First-principles data

Y$_2$LuScO$_6$ (P-6m2, no. 187), neutral O vacancy (V$_{\mathrm{O}}$) (next to 3 Sc), 30-atom supercell, referenced to the pure elements by hybrid DFT (HSE06) (remark: doubtful: it includes the strain energy of another functional's geometry) → energy of formation 6.32 eV
Rh$_4$CuZnGa$_2$ (P4/mmm, no. 123), neutral Zn antisite on the Rh site (Zn$_{\mathrm{Rh}}$), 32-atom supercell, referenced to the pure elements by DFT (PBEsol) → energy of formation 0.37 eV
In$_3$Ga$_3$AsSb$_5$ (P3m1, no. 156), neutral In antisite on the Ga site (In$_{\mathrm{Ga}}$) (site 3 of 3), 36-atom supercell, referenced to the pure elements by GAM → energy of formation -0.03 eV
NaSrRhF6 (P312), neutral Cu interstitial, 27-atom cell, from the pure elements by hybrid DFT (HSE06) → energy of formation 2.16 eV
SrGa$_2$Te$_4$ (Cccm, no. 66), neutral Te vacancy (V$_{\mathrm{Te}}$) (site 1 of 2), 28-atom supercell, referenced to the pure elements by DFT (PBEsol) → energy of formation 1.83 eV
RbAgSiF$_6$ (P312, no. 149), neutral He interstitial defect (He$_{\mathrm{i}}$), 27-atom supercell, referenced to the pure elements by vdW-DF3-opt1 (remark: doubtful: it includes the strain energy of another functional's geometry) → energy of formation -0.02 eV
La5Sb3Br (P63/mcm), neutral Br vacancy, 36-atom cell, from the pure elements by DFT (r2SCAN) → energy of formation 3.53 eV
Sc$_2$ZnAl$_3$ (Pmm2, no. 25), neutral Sc vacancy (V$_{\mathrm{Sc}}$) (next to 10 Al, 2 Sc and 2 Zn), 36-atom supercell, referenced to the pure elements by BLYP (remark: doubtful: it includes the strain energy of another functional's geometry) → energy of formation 1.92 eV
PdAu$_2$Zn$_2$ (R-3m, no. 166), neutral Pd vacancy (V$_{\mathrm{Pd}}$), 35-atom supercell, referenced to the pure elements by hybrid DFT (HSE06) (remark: doubtful: it includes the strain energy of another functional's geometry) → energy of formation 1.48 eV
Zn$_5$Se$_3$Te$_2$ (R3m, no. 160), neutral interstitial Te (Te$_{\mathrm{i}}$), 40-atom supercell, referenced to the pure elements by vdW-DF3-opt2 (remark: doubtful: it includes the strain energy of another functional's geometry) → energy of formation 2.78 eV
Cd5Zn3Se8 (P3m1), neutral Se vacancy (site 4 of 8), 48-atom cell, from the pure elements by r2SCAN+rVV10 (remark: doubtful: it includes the strain energy of another functional's geometry) → energy of formation 3.05 eV
Nb12InSb3 (Pmmm), neutral C interstitial, 32-atom cell, from the pure elements by DFT (r2SCAN) → energy of formation 1.49 eV